Q: What does r²SCAN+rVV10 give for hydroxylated β-Ga2O3(010), with 5.8 terminal OH and 5.8 bridging OH per nm², after replacing 11.6 OH per nm² by F (1.37 nm² cell) (remark: a rebuilt layer, which a real surface needn't reach; from a provisional projection)?
A: The arithmetic mean of the F-Ga ICOHP over added F atoms bonded to 2 Ga is -4.79 eV and the mean ICOBI per F–Ga bond, added F with 2 Ga neighbours is 0.40.

Task: estimate the optB88-vdW//rev-vdW-DF2 result for the fragmentation of the cyclic adsorbate CH(SiI)CHCHCHCH into Cp and SiI adspecies on the silicon-terminated (112) facet of tetragonal MoSi₂ (remark: the same calculation in rev-vdW-DF2 missed its lab check).
Answer: activation energy from the adsorbed reactant 0.87 eV